Formula & Symmetry & System & Functional & Remark & Result \\
\hline
TaMnNiRh & No. 119 & uniaxially strained by +0.75% along [001] & r2SCAN meta-GGA & - & density of states within about 0.4 eV of the Fermi level 0.715 states/eV per atom; largest spin moment on one atom 3.220 μB \\
silver aluminate & No. 194 & - & GLLB-SC & - & calculated smallest direct gap 3.696 eV \\
HfTaW₂O₈ & No. 12 & - & DFT (PBEsol) & - & volume 11.6 Å³/atom \\
FeNi₂Au & No. 166 & biaxially strained by +1.5% in the (0001) plane, cell otherwise fixed & DFT (PBEsol) & - & density of states within about 0.2 eV of the Fermi level 0.962 states/eV per atom; mean Fermi velocity 3.460 10⁵ m/s; spin polarisation near the Fermi level -65.24 %; largest spin moment on one atom 2.759 μB; energy relative to the unstrained cell 7.005 meV/atom; mean in-plane stress, positive in tension 5.741 GPa \\
Ba₂ZrSnO₆ & No. 123 & - & DFT (PBEsol) & - & formation energy -2.90 eV/atom \\
Cr₇Pt & No. 139 & - & r2SCAN meta-GGA & doubtful & net magnetic moment 0.51 μB/atom \\
SrGeTe2 & P4/mmm & - & DFT (PBEsol) & - & calculated band gap 0.74 eV \\
Ge2ZrF8 & C2/m & -0.5% uniaxial strain along [010] & rev-vdW-DF2 & doubtful & mean electron effective mass 1.32 m_e \\